Formula; Space group; Case; Theory; Proportion of the total ballistic conductance G_bal in atomic plane 7 from the top (a plane of aluminum) [%]; Fraction of the ballistic conductance carried by layer 8 from the top (Al/Pt) [%]
Al₃Pt₂; P3̄m1; free-standing 1.06 nm thick (01-12) film, 15 atomic layers thick, [21̄1̄0] transport at 300 K, states projected onto atom-centered spheres; DFT-r2SCAN; 1.2; 15.4